First-principles data

formula & symmetry & method & remark & result \\
\hline
CaMn$_{2}$O$_{8}$ & #164 & r2SCAN+D3(BJ) & - & density 2.945 g/cm3; avg. NN distance r$_{NN}$ 1.655 Å; lattice parameter a 6.021 Å; c 4.993 Å; average Ca-site bond length (6 nearest neighbors) 2.327 Å \\
Cr$_{6}$CoAl & #123 & GGA-PBEsol & doubtful & average DOS within approximately ±0.2 eV of the Fermi level 0.873 states/eV per atom; DOS spin polarization near E$_{F}$ 14.44 %; maximum atom-resolved spin moment 1.108 Bohr magnetons; magnetocrystalline anisotropy energy E$_{MCA}$ (positive favors an easy axis) 0.007 meV/atom; magnetocrystalline anisotropy energy per unit volume (positive values favor an easy axis) 0.096 MJ/m³; orbital magnetic moment of the most magnetic element 0.001 Bohr magnetons \\